Calculated properties

transition-state theory on rev-vdW-DF2//r2SCAN+rVV10 (no better than guessing on published processes) gives the initial uptake of MoCl5 after the inhibitor benzaldehyde (100 Pa; a layer with a one-molecule gap in each cell wherever it stays) on bare W(110) vs. amorphous Si₃N₄, NH₂ and NH densities 4.3 and 4.3 nm⁻² (gas-phase precursor at a pressure of 10 Pa) (remark: this method missed its lab check on sticking probabilities; first steps on ideal surfaces, not a film's selectivity; one patch of a glass that a learned potential made; the slab has a lower form; this approach missed its lab check on selectivity; uptake on Si3N4 may be too high; uptake on W(110) may be too high) a log10 of the ratio of the uptake rate on W(110) to that on Si₃N₄ at 250 °C of 0.0 and a log10 of the ratio of the uptake rate on W(110) to that on Si₃N₄ at 400 °C of 0.5.